- orthorhombic TiTaVMoSi₈ (No. 25): PET-MAD-S 1.6 (machine-learned potential) formation energy -0.33 eV atom⁻¹